Simulation summary

When Cu2PdGeO5 (P-1) is calculated with r2SCAN+U, the largest local moment is 0.66 μ_B, the J$_s$ is 0.00 T and the lowest energy among non-FM spin configurations, referenced to FM is -24 meV per magnetic atom.
When K$_2$BaBi$_3$MnFe$_5$O$_{15}$ (Pmmn, No. 59) is calculated with r2SCAN, the largest local moment is 3.64 μ_B, the J$_s$ is 0.00 T and the lowest energy among non-FM spin configurations, referenced to FM is -321 meV per magnetic atom.